At the ωB97X-D3(BJ) level, gaseous TaO2I⁺ (doublet, cation of: iododioxotantalum) shows a harmonic wavenumber of normal mode 1 of 6 in order of increasing frequency of 98 1/cm, a harmonic wavenumber of normal mode 2 of 6 in order of increasing frequency of 139 1/cm, a harmonic wavenumber of normal mode 3 of 6 in order of increasing frequency of 197 1/cm, a harmonic wavenumber of normal mode 4 of 6 in order of increasing frequency of 350 1/cm, a harmonic wavenumber of normal mode 5 of 6 in order of increasing frequency of 944 1/cm and a harmonic wavenumber of normal mode 6 of 6 in order of increasing frequency of 1063 1/cm.
According to r²SCAN, oxygen-vacancy–hydrogen complex near the interface of an amorphous HfO₂ film on amorphous In₃GaZn₂O₈ (0.1 Å into the a-HfO₂ from interface 1) (remark: one site in one model; one charge is only metastable; the passivant doesn't stay bonded at the defect; includes a wider rearrangement of the stack; the same calculation in HSE06 missed its lab check) has an ε(+3/+2) − E_VBM, a-In₃GaZn₂O₈ of 4.29 eV.
According to r2SCAN + Landauer transport, substitutional C (Si site) at the (011) twin boundary of NiSi in the MnP structure (areal solute density 1.51 atoms/nm²) (remark: this method missed its lab check on pure metals' clean boundaries; may not be converged) has a solute-induced increase in specific grain boundary resistance of 0 fΩ m², an AR of 1.84 fΩ m², an electron reflection coefficient R (mean) of 50.8 % and an area-normalised Landauer conductance, G/A of 0.2768 ×10¹⁵ S/m².
At the r2SCAN with HSE06 band edges level, Be incorporated on the Ga sublattice (Be(Ga)) in ordered Ga₀.₁₂₅Al₀.₈₇₅N [Cm] (alloy with an ordered atomic arrangement) (remark: a further charge may be stable; this method missed its lab check) shows a most positive stable charge state of 0.00 e and a lowest stable charge state q of -1 e.
At the r2SCAN+rVV10 level, the reaction 1/2 H2(g) → H(surface) on initially clean Ru(0001) after adsorption of 7.9 H atoms per nm² (surface area of 0.76 nm² per cell) (remark: this method missed its lab check) shows a mean ΔE_rxn from zero up to this coverage of -0.69 eV and an interval-averaged reaction energy (coverage from 5.3/nm² to the current coverage) of -0.66 eV.
At the B3LYP-D4/C-PCM with 12 explicit outer waters level, the H₂S molecule in water (singlet; ligand, in any protonation state: sulfide) shows a mean number of H-bonds donated by the solute to the outer waters of 0.7 and a mean number of H-bonds accepted by the solute from the outer waters of 1.
At the HSE06 (partly with r2SCAN force constants) + T-matrix and Boltzmann transport level, interstitial H (Hᵢ) in MgO (net charge -1 per defect, number density 1 x 10^20/cm^3, scattering by free charge carriers excluded) (remark: the same calculation in r2SCAN missed its lab check on dopants that give free carriers; the defect's scattering is probably a little low) shows a mean phonon scattering rate at 2 THz due solely to defect-induced IFC changes of 8.1 ns⁻¹, a mean phonon scattering rate at 3 THz due solely to defect-induced IFC changes of 49 ns⁻¹, a mean phonon scattering rate at 4 THz due solely to defect-induced IFC changes of 140 ns⁻¹, a mean phonon scattering rate at 6 THz due solely to defect-induced IFC changes of 300 ns⁻¹, a mean phonon scattering rate at 8 THz due solely to defect-induced IFC changes of 140 ns⁻¹ and a mean phonon scattering rate at 12 THz due solely to defect-induced IFC changes of 150 ns⁻¹.
According to RPBE on r2SCAN+rVV10 geometries, one Ga atom on free-standing monolayer h-BN with a single B vacancy whose 3 rim atoms are replaced by O (remark: not checked against measurements) has a through-sheet diffusion barrier from where the atom lands of 3.28 eV.
At the RPBE on rescaled r2SCAN geometries (VASP) level, Al-site Li at the (111) ISF in Al [Fm3̄m] (remark: not checked against measurements) shows a segregation energy at the site closest to the fault plane (negative = bound) of 0.002 eV.
According to r2SCAN+rVV10, the band of the Si-H stretch of SiH bonded to Ge and two Si (one mode per cell) at the reacting site after the step H* + H* → H2(g) (with one atom from each of two neighbouring top atoms that aren't dimerised (SiH-H and GeH-H); each site atom also has an outer H) on H-passivated Si(001)-2×1 (in-plane cell area of 2.4 nm²) (remark: the product may have lower forms) has a mean bond length ⟨r⟩ of the stretching bonds of 1.492 Å and a Cartesian force constant of the bonded pair projected onto the bond axis of 16.2 eV/Å².
According to r²SCAN, a Si dangling-bond site (backing atoms Si, Si, O) with incorporated hydrogen in the vicinity of the interface of SiO₂ with (001)-oriented Si (1.3 Å from interface 1 on the Si side) (remark: one site in one model; a lower structure may be missing; the same calculation in HSE06 missed its lab check) has an energy of the passivation reaction with respect to free H₂ molecules, for a Fermi level at the center of the Si bandgap (negative values exothermic) of -1.32 eV.
According to HISS, interstitial Ir in monoclinic HfO2 [P21/c] (net spin 2 μB at charge +5 and 1 μB at charge +4) (remark: an unsure charge correction; the host also self-traps holes; such values missed their lab check) has a vertical photoionisation energy for hole release from charge state +5 of 1.33 eV.
According to GGA-PBEsol, wurtzite AlN alloyed with Sc at 50% of cation sites, with Sc filling contiguous (0001) planes in turn (supercell of Al₂₄Sc₂₄N₄₈, σ_ij = 0 for all components) (remark: the same calculation in r2SCAN+rVV10 missed its lab check) has a kt2 (electromechanical coupling) of 14.1 %.
According to r2SCAN-D4//ωB97X-D3(BJ), gaseous CoH2Cl (name: chlorodihydridocobalt) (remark: not checked against measurements; the double hybrid and the other functionals disagree; a ground state's spin is unsure; a species has a lower, rearranged form) has an ionization energy without geometry relaxation of 9.23 eV.
According to ωB97M-V//ωB97X-D3(BJ), gaseous YCl3(SMe2) (name: trichloro(dimethyl sulfide)yttrium) has a C 2p AO contribution to the excess-electron MO (fragmented anion) of 94 % and a root-mean-square radius of the orbital occupied by the excess electron in the dissociated anion of 1.4 Å.
According to r2SCAN-D4//ωB97X-D3(BJ), the gas-phase ion-pair formation e⁻ + Te(NMe2) → Te⁻ + NMe2⁺ + e⁻ (remark: not checked against measurements; a ground state's spin is unsure; the ion is taken intact, though it has a lower isomer) has an E_th (thermochemical, 0 K) of 8.47 eV.
At the r2SCAN-D4//ωB97X-D3(BJ) level, the gas-phase ion-pair formation e⁻ + GaMe2(NMe2) → GaMe2⁺ + NMe2⁻ + e⁻ (remark: not checked against measurements) shows an E_th (thermochemical, 0 K) of 8.78 eV.
At the transition-state theory on optB88-vdW//r2SCAN+rVV10 level, the reaction C2H3O2* + H2O → AcOH + OH* at a full inhibitor layer of acetic acid (bound by AcOH → C2H3O2* + ½ H2; 5.6 per nm²) on clean (100)-oriented TiN surface (surface cell area 1.78 nm², p = 10 Pa) (remark: r2SCAN+rVV10 missed its lab check on layers' densities and losses; a higher saddle may lie on the way; the saddle may be that of another motion; the top comes before the co-reactant splits) shows an Arrhenius activation energy of the reaction from the adsorbed state at 250 °C of 1.34 eV, a common logarithm of the forward reaction rate coefficient (per second, from the adsorbed state) at 250 °C of -0.2, a log10 k_r (reverse reaction, k_r in s⁻¹) at 250 °C of 11.6 and a log10 of the reaction probability at 250 °C of -13.0.
According to r2SCAN-D4/SMD//B3LYP-D4, H₂O₂ + GeHF(SiH₃)₂ → H₂O + GeHF(SiH₃)(OSiH₃) (in water) (1 molar in pure water, molecules treated as undissociated, explicit solvent omitted) (remark: checked against only a few measurements) has a ΔG of reaction (25 °C) of -435.0 kJ/mol.
According to PBEsol on r2SCAN geometries, the model's 5 N atoms bonded to five Ta and one Hf in the electrode in a stack of metal-insulator-metal stack (amorphous HfO₂, TaN(001) electrodes, O excess of 4.8 atoms/nm²) (remark: atoms' shifts narrowly missed their lab check; one small model of the interface; the stack has a lower, rebuilt form) has an average N 1s core-level shift in the initial-state approximation, relative to the mean binding energy inside the electrode of -0.26 eV, a min. initial-state N 1s BE shift vs. the mean BE inside the electrode of -0.36 eV and an upper end of the range of initial-state N 1s XPS shifts relative to the mean line within the electrode of -0.13 eV.
According to r²SCAN, interstitial B (Bᵢ) in cubic Sc₂O₃ (in the lowest-energy configuration along its migration path) (remark: a rival form or path lies close; not checked against measurements) has a V_rel (q = +3, E_F = VBM) of 11.7 Å³ and an Ω_rel for q = +3 with E_F at the conduction-band minimum of 15.7 Å³.
According to HSE, a silicon dangling bond back-bonded to three silicon atoms near the interface of Al₂O₃ with Si(001) (0.5 Å into the Si from interface 2, the lower (001) face of Si against Al2O3, total charge +1, reaction: Si-H + H on an anion → bare Si + H2) (remark: one path at one site in one model; this method missed its lab check) has an energy barrier from the initial state to the transition state of 1.99 eV, a reverse energy barrier of 0.27 eV and a reaction energy of 1.72 eV.
According to r²SCAN, an H atom (of a hydroxyl; nearest O at 0.995 and 1.71 Å; its O has Zn at 1.95 Å (which has 4 O), Zn at 2.04 Å (2 O), Zn at 2.08 Å (5 O)) at interstitial H (charge -1; as a hydroxyl; nearest metals Zn at 2.4 Å, Zn at 2.5 Å, Zn at 2.6 Å, Zn at 2.8 Å and Ga at 2.8 Å) in a-GaZnO (Ga:Zn = 2:1) (remark: such values missed their lab check, which had only other elements; a learned potential made the glass; metals trap two of the electrons, and in HSE06 such forms are almost never as stable as charge +1; includes a lasting rearrangement of the glass) has a ²H quadrupole coupling constant C_Q of 0.206 MHz and a quadrupolar asymmetry parameter η_Q of 0.01.
According to r²SCAN, B2 PtSc [Pm3̄m] (r2SCAN-optimized geometry) (remark: the lattice has imaginary phonons at 295 K in one or more functionals) has a G/A (ballistic) across (001) of 0.861 ×10¹⁵ S/m², a G/A (ballistic) across (110) of 1.01 ×10¹⁵ S/m² and a G/A (ballistic) across (111) of 1.09 ×10¹⁵ S/m².
At the r2SCAN+rVV10 level, the tetragonal polymorph of ZrO₂ (P42/nmc) with titanium replacing 12.5% of the host cations (epitaxially strained to the (111) plane of the polar phase at +2% biaxial strain, in its own lowest-energy orientation, single Zr₂₈Ti₄O₆₄ SQS) (remark: the tetragonal cell is distorted, and is tetragonal only on average) shows a crystal density of 5.759 g/cc and an effective polar-mode frequency of 176 1/cm.
According to r²SCAN, a Ga atom (with a share of the trapped electrons; neighbours O at 1.86, 1.95 and 1.96 Å; nearest metal Zn at 2.80 Å; 3.11 Å from the defect) at an O vacancy holding one H (charge -1; as H on metal; the missing O was bonded to 2 Ga and 1 Zn; nearest metals Ga at 1.9 Å, Zn at 2.5 Å, Ga at 2.9 Å, Ga at 3.1 Å and In at 3.6 Å) in InGaZnO₄ in the amorphous phase (remark: not checked against measurements; a learned potential made the glass; metals trap two of the electrons, and in HSE06 such forms are almost never as stable as charge +1; includes a lasting rearrangement of the glass; without the cell's charged background, about 0.2 eV higher per unit of positive charge; with the core hole its sign may differ) has an initial-state Ga 1s binding energy relative to the average for gallium in the defect-free film of 0.14 eV and a defect-induced initial-state shift in the Ga 1s binding energy of the same atom of 0.35 eV.
At the ωB97M-V//ωB97X-D3(BJ) level, the gas-phase dissociative electron attachment e⁻ + BMe2(NEt2) → BMe(NEt2) + CH3⁻ (remark: not checked against measurements) shows an E_th (thermochemical, 0 K) of 4.40 eV.
At the LAK + defect scattering theory level, an Al vacancy defect (Vac(Al)) in CaAl₄ [I4/mmm] (aluminum site at Wyckoff position 4e) (remark: not checked against measurements) shows an orientationally averaged specific residual resistivity (dilute limit) of 18.3 μΩ cm per at.%.
According to transition-state theory on r2SCAN+rVV10, the ligand transfer F* + SiCl4 → Cl* + SiFCl3, which hands Cl to a top Hf atom (originally bonded to 6 F) on glassy HfF₄ (surface area of 1.39 nm² per cell) (remark: this method missed its lab check on barriers; one site of one small amorphous model) has a log10 of the reaction rate per free site (s⁻¹) from the gas at 1 Torr and 150 °C of -1.8, a log10 of the reaction rate per free site (s⁻¹) from the gas at 1 Torr and 250 °C of -1.4, a log10 of the reaction rate per free site (s⁻¹) from the gas at 1 Torr and 350 °C of -1.1, a log10 of the first-order rate constant in s⁻¹ for reaction of the adsorbed reactant at 150 °C of 3.7, a log10 of the first-order rate constant in s⁻¹ for reaction of the adsorbed reactant at 250 °C of 5.1 and a log10 of the first-order rate constant in s⁻¹ for reaction of the adsorbed reactant at 350 °C of 6.0.
At the LAK on r2SCAN geometries level, an O atom (bonded to 1 In and 3 Zn; to 1 In, 1 Ga and 2 Zn without the defect; 2.63 Å from the defect) at an O vacancy holding one H (charge -1; as H on metal; the missing O was bonded to 1 In, 1 Ga and 2 Zn; nearest metals Zn at 2.0 Å, Ga at 2.0 Å, In at 2.1 Å, Zn at 2.3 Å and Zn at 3.4 Å) in amorphous oxide with a metal composition of In:Ga:Zn = 1:1:2 (remark: such values missed their lab check; a learned potential made the glass; it may ionize in a larger cell; metals trap two of the electrons, and in HSE06 such forms are almost never as stable as charge +1) shows a C_Q(¹⁷O) of -1.50 MHz.
At the ωB97M-V//ωB97X-D3(BJ) level, the gas-phase protolysis NiCp2 + CH3OH → Ni(CH3O)Cp + CpH shows a κ_Eck at 100 °C for the highest-lying TS of 1, a κ_Eck at 200 °C for the highest-lying TS of 1, a κ_Eck at 300 °C for the highest-lying TS of 1 and a κ_Eck at 400 °C for the highest-lying TS of 1.
At the LAK on r2SCAN geometries level, a Zn atom (bonded to 4 O; 3.86 Å from the defect) at an O vacancy holding one H (charge +1; as H on metal; the missing O was bonded to 1 In and 2 Ga; nearest metals Ga at 1.8 Å, In at 1.9 Å, Ga at 2.2 Å, Ga at 3.6 Å and Ga at 3.7 Å) in amorphous In-Ga-Zn oxide (In:Ga:Zn = 1:2:1) (remark: such values missed their lab check; a learned potential made the glass; includes a lasting rearrangement of the glass) shows a ⁶⁷Zn quadrupolar coupling constant C_Q of 37.5 MHz.